We ran LAK with a full core hole on r2SCAN geometries on an O atom (neighbours Ga at 1.83 Å (which has 4 O), Zn at 1.92 Å (4 O), Zn at 2.00 Å (3 O); 3.23 Å from the defect) at an O vacancy (charge 0; the missing O was bonded to 4 Zn; nearest metals Zn at 1.8 Å, Zn at 1.8 Å, Zn at 1.9 Å, Zn at 3.0 Å and Ga at 3.3 Å) in amorphous Ga-Zn-O with Ga:Zn = 1:1 (1 eV smearing, energy calibration from the experimental ZnO peak position) (remark: such values missed their lab check; a learned potential made the glass) and found that its onset of the O K-edge absorption (where the cross-section reaches 0.25 Mb) is 531.61 eV, its centroid of the O K-edge absorption (over 528 to 548 eV) is 538.72 eV, its peak energy of the O K-edge absorption (1st of 4 peaks) is 533.1 eV, its peak energy of the O K-edge absorption (2nd of 4 peaks) is 534.8 eV, its peak energy of the O K-edge absorption (3rd of 4 peaks) is 538.1 eV and its peak energy of the O K-edge absorption (4th of 4 peaks) is 545.4 eV.
When cleavage through a sheet of interstitial H in the (111) plane of Rh in Fm-3m, No. 225 (Γ_H = 15.99 nm⁻² (1 per primitive 2D cell), cell charge q = 0, cleaved between atomic planes spaced by 2.19 Å) is calculated with DFT (r2SCAN) (remark: not checked against measurements), the relaxed work of separation (both faces together) is 2.51 J/m².
When one triplet O2 molecule in amorphous phase of Hf2Si2O5N2 (at one cell's bottleneck, in a ring of 2 Hf, 4 Si, 2 N and 4 O atoms, centred 1.84 Å from the nearest atom of the undisturbed glass, closest contact O to O 2.32 Å) is calculated with PBE0-D3(BJ) on r2SCAN+rVV10 geometries (remark: not checked against measurements; a learned potential made the glass; the search can miss sites where the gas takes an electron or reacts; for the intact gas, which may also react with the glass; the gas is partly an ion, which semilocal DFT favours; some of the gas's spin passes to the glass), the barrier to diffusion (highest point of the easiest path through the glass, relative to the lowest site) is 2.10 eV.
When a W atom (in C5O5W; bonded to 5 C, and to 2 Ta of the surface) of reacted W(CO)6 (split into C5O5W (on Ta) and CO (on Ta)) on clean Ta(110) surface (areal coverage of 0.81 per square nanometer) is calculated with r2SCAN+rVV10 (remark: other products may be lower), the shortest bond length W-C is 2.00 Å, the longest bond length W-C is 2.26 Å, the shortest bond length W-Ta (to the surface) is 2.72 Å, the longest bond length W-Ta (to the surface) is 2.82 Å and the height above the adsorbate-free surface's top heavy atom is 2.2 Å.
When an O atom (bonded to 4 In at 2.15 to 2.20 Å) in amorphous In-Zn-O with In:Zn = 5:1 (defect-free, melt-quenched sample 4) is calculated with HSE06 on r2SCAN geometries (remark: such values missed their lab check; a learned potential made the glass), the quadrupole coupling C_Q of ¹⁷O is 1.78 MHz.
When initially bare tetragonal SrTiO3(001), TiO2-ended, after replacing 5.0 O per nm² by S (surface unit cell of 1.21 nm²) is calculated with r2SCAN+rVV10 (remark: a rebuilt layer, which a real surface needn't reach; from a provisional projection), the mean ICOHP of the intact back bonds to O before the modification (surface Ti bonded to 1 S of the added atoms) is -4.83 eV and the mean ICOHP of the intact back bonds to O after the modification (surface Ti bonded to 1 S of the added atoms) is -5.22 eV.
We ran hybrid DFT (HSE06) on Fe on Hf's site in HfZrO4 in Pc (net spin 5 μB at charge +1 and 6 μB at charge 0) (remark: the same atoms are lower as another defect; the spin is unsure; the host also self-traps holes; such energies were too low in their lab check) and found that its vertical photoionization energy (hole release from charge +1) is 1.98 eV.
When H2O* + O* → 2 OH* on the Al-terminated NiAl(100) surface is calculated with rev-vdW-DF2 (remark: not checked against measurements), the reaction energy (each species adsorbed separately) is -1.10 eV.
When Mn on La's site in hexagonal La2O3 in P-3m1 (charge 0, spin 2, about C1 symmetry, nucleus: Mn with 4 O at 1.89 to 1.93 Å, part of the defect and with the most spin) is calculated with r2SCAN on HSE06 geometries, the net spin on the atom (in its Voronoi cell) is 3.746 electrons.
When the aqueous cleavage of the Si-Ge bond of SiH3-GeH3 (a cluster model of SiGe) by OH⁻ with N(CH3)4⁺ (3 further explicit waters, etchant at 1 mol/L, its parts already together, associative path) is calculated with LC-ωPBE-D3(BJ)/SMD//B3LYP-D4 (remark: this method missed its lab check; ωB97M-V's barriers for Ge and SiGe are far above those from measured etch rates), the Gibbs energy barrier at 25 °C (largest rise from the reactants or any minimum reached first) is 49.6 kJ/mol and the log10 of the Eyring rate per bond in s⁻¹ (25 °C, 1 mol/L of preassociated etchant) is 4.1.
We ran DFT (r2SCAN) on an O atom (bonded to 3 Ga at 1.87 to 2.04 Å) in amorphous In-Ga-O with In:Ga = 1:2 (defect-free, melt-quenched sample 4) (remark: such values missed their lab check; a learned potential made the glass) and found that its quadrupole coupling C_Q of ¹⁷O is 6.06 MHz and its field-gradient asymmetry η is 0.44.
We ran DFT (r2SCAN) on a Ga atom (bonded to 5 O; to 4 O without the defect; 3.16 Å from the defect) at interstitial H (charge -1; as a hydroxyl; nearest metals Ga at 2.2 Å, Ga at 2.4 Å, In at 2.7 Å, In at 3.0 Å and Ga at 3.2 Å) in amorphous In-Ga-O with In:Ga = 1:5 (remark: not checked against measurements; a learned potential made the glass; metals trap two of the electrons, and in HSE06 such forms are almost never as stable as charge +1; includes a lasting rearrangement of the glass; without the cell's charged background, about 0.2 eV higher per unit of positive charge; with the core hole its sign may differ) and found that its initial-state Ga 1s binding-energy shift (relative to its element's mean in the defect-free film) is 0.23 eV and its initial-state Ga 1s binding-energy shift (relative to the same atom without the defect) is -0.48 eV.
We ran RPBE on r2SCAN geometries on interstitial Sn in Ta4N5 in I4/m (remark: not checked against measurements) and found that its solution energy (against bulk Sn) is 5.56 eV.
We ran r2SCAN+rVV10 on a 3-atom Zn cluster on Ru(0001), with a full layer of H in fcc hollows (lowest form found, unreacted with the surface) (remark: this method missed its lab check) and found that its binding energy per atom against isolated adatoms (positive if bound) is 0.48 eV, its energy to detach one atom as an isolated adatom is 0.74 eV, its energy per atom relative to the bulk metal is 0.51 eV and its binding energy per atom against free atoms (positive if bound) is 1.18 eV.
We ran DD-r2SCAN on substitutional S complexed with a F interstitial (S_Ge–F_i) in Ge (total magnetic moment 1 μB for q = 0 and 0 μB for q = -1) (remark: one charge is never the lowest (negative U); it has rearranged away from the named sites; one vibration describes it poorly; from an extrapolated curve; such barriers missed their lab check, and real ones can be far lower) and found that its Marcus capture barrier (electron capture at charge 0) is 0.05 eV, its classical capture barrier from the configuration-coordinate curves (hole capture at charge -1) is 0.04 eV and its Marcus capture barrier (hole capture at charge -1) is 0.03 eV.
When gaseous Ga(OEt) (name: ethoxogallium) is calculated with G0W0@ωB97X-D3(BJ)//ωB97X-D3(BJ) (remark: not checked against measurements), the binding energy of occupied level 2 (counted from the highest, with levels of like energy grouped) is 10.1 eV, the binding energy of occupied level 3 (counted from the highest, with levels of like energy grouped) is 10.8 eV, the binding energy of occupied level 4 (counted from the highest, with levels of like energy grouped) is 13.4 eV, the binding energy of occupied level 5 (counted from the highest, with levels of like energy grouped) is 14.7 eV, the binding energy of occupied level 6 (counted from the highest, with levels of like energy grouped) is 15.7 eV and the binding energy of occupied level 7 (counted from the highest, with levels of like energy grouped) is 16.0 eV.
We ran DFT (r2SCAN) on SiO2 in P41212, No. 92 (α-cristobalite structure, tension along [110] under uniaxial stress) (remark: the structure may change to another form before the highest stress; past the first instability in r2SCAN) and found that its transverse strain (perpendicular to the load and to [001], at 15% tensile strain) is 1.5 %, its transverse strain (perpendicular to the load and to [001], at 15.3% tensile strain) is 1.5 %, its transverse strain (perpendicular to the load and to [001], at 15.6% tensile strain) is 1.3 %, its transverse strain (perpendicular to the load and to [001], at 16.2% tensile strain) is 1.0 %, its transverse strain (perpendicular to the load and to [001], at 17.5% tensile strain) is 0.6 % and its transverse strain (perpendicular to the load and to [001], at 20% tensile strain) is -0.1 %.
We ran HSE06-D3(BJ)//r2SCAN+rVV10 on the ligand transfer F* + SnCl4 → Cl* + SnFCl3, which hands Cl to a top Zn atom (originally bonded to 5 F) on ZnF2(110) (1.65 nm² cell) (remark: not checked against measurements; the product has a lower form) and found that its reaction energy (from the separated reactants to the separated products) is 0.62 eV and its desorption energy of the gaseous product is 2.14 eV.
We ran r2SCAN+rVV10 on cubic rocksalt (B1) ZnO doped with hafnium on 2.08% of the cation sites, charge-balanced by vacancies on 2.08% of the cation sites (no applied stress, one SQS realization with cell contents Zn46HfO48) and found that its effective coordination number of Zn is 5.9, its mean bond length of Zn is 2.125 Å, its effective coordination number of Hf is 6.0, its mean bond length of Hf is 2.080 Å, its effective coordination number of O is 5.8 and its mean bond length of O is 2.125 Å.
When an O atom (of a hydroxyl; neighbours Zn at 1.96 Å (which has 4 O), Zn at 2.13 Å (5 O); H at 0.970 Å; 0.97 Å from the defect) at interstitial H (charge -1; as a hydroxyl; nearest metals Zn at 2.3 Å, Zn at 2.4 Å, Ga at 2.5 Å, Ga at 2.6 Å and Zn at 2.7 Å) in amorphous In-Ga-Zn oxide (In:Ga:Zn = 2:3:1) is calculated with LAK ΔSCF on r2SCAN geometries (remark: a learned potential made the glass; metals trap two of the electrons, and in HSE06 such forms are almost never as stable as charge +1; without the cell's charged background, about 0.2 eV higher per unit of positive charge), the core-level O 1s binding-energy shift (relative to its element's mean in the defect-free film) is 0.40 eV.
We ran transition-state theory on PBEsol with r2SCAN+rVV10's prefactor on a lone Ge ad-atom on Al(110) (remark: the same calculation in r2SCAN+rVV10 missed its lab check on barriers) and found that its rate per path of hopping in the second easiest direction (25 °C) is 0.0011 s⁻¹, its rate per path of hopping in the second easiest direction (100 °C) is 1.2 s⁻¹, its rate per path of hopping in the second easiest direction (250 °C) is 3700 s⁻¹ and its rate per path of hopping in the second easiest direction (400 °C) is 320000 s⁻¹.
We ran harmonic transition-state theory on RPBE//rev-vdW-DF2 on the Al(C2H5)3* → Al(C2H5)2* + C2H5* step on Al-terminated RuAl(100) already holding 1.9 PF3* per nm² (1.07 nm² surface supercell) (remark: an adsorbed state may be short-lived; no saddle, and the path may rise further; may be too fast, as any rise to the separated fragments isn't counted) and found that its log10 of the forward rate constant in s⁻¹ (200 °C) is 7.1, its log10 of the forward rate constant in s⁻¹ (300 °C) is 8.0 and its log10 of the forward rate constant in s⁻¹ (400 °C) is 8.6.
When the wet-etch step in which water cleaves the Hf-O bond of HfF3-OSi(OH)3 (cluster model of Hf silicate) (+3 explicit H2O, pure H2O, hydrolysis) is calculated with PBE0-D3(BJ)/SMD//B3LYP-D4 (remark: this method missed its lab check; includes the metal's uptake of water; the metal may hold too few waters; forms with a further bridge, which can be much lower, were left out), the Gibbs energy of the transition state relative to the separated reactants (Hf-O breaks, 25 °C) is -14.5 kJ/mol.
We ran optB88-vdW//rev-vdW-DF2 on the reaction Ti(CH3)2Cp2* → Ti(CH3)Cp2* + CH3* on Si-terminated C54-TiSi2(111) precovered with 5.5 I per nm² (1.82 nm² cell) (remark: the same calculation in rev-vdW-DF2 missed its lab check on clean surfaces' barriers; the surface itself rearranges; no saddle, and the path may rise further) and found that its energy of the proposed path's top above the adsorbed reactant is 0.19 eV.